Computed values

Calculations on Sr$_{13}$Nd$_3$Al$_8$Ta$_8$O$_{48}$ (No. 216) (double counting: following, kelvin: 600) with r2SCAN+DMFT at 600 K (remark: 4f levels left out) yield a relative DMFT spectral weight of the magnetic ions at the poorer gap edge (taken as 0 for no gap or a gap set by a wide band) of 0.00 %.
With r²SCAN, we obtain for L10 NiPd (P4/mmm) an enthalpy of formation of 0.04 eV per atom.
Calculations on Nb$_{20}$Co$_3$Pt$_6$Al (No. 6) with r²SCAN (remark: the magnetic order is undecided) yield a magnetic moment per atom of 0.12 μ_B/atom.
With r2SCAN+rVV10, we obtain for a (101)-oriented Tl$_2$ThTe$_3$ surface (No. 70) a surface energy per unit area of 0.40 J/m².